Computed values

Compound & System & Method & Remark & log₁₀ of the forward rate constant k$_f$ (s⁻¹) at 200 °C & log₁₀ of the forward rate constant k$_f$ (s⁻¹) at 300 °C & log₁₀ of the forward rate constant k$_f$ (s⁻¹) at 400 °C \\
\hline
AlCl3(ads) → AlCl2(ads) + Cl(ads) over Cl-precovered (7.8 per nm²) Al/Ir-terminated IrAl(110) & lateral cell area: 1.02 nm² & harmonic transition-state theory on RPBE//rev-vdW-DF2 & an adsorbed state may be short-lived; it may split as it lands; the layer rearranges into a higher form than its reference, and a lower one may exist; only an estimate, as no saddle converged; may be too fast, as any rise to the separated fragments isn't counted; the reactant is unbound in this method, so this means little & 8.5 & 9.2 & 9.7 \\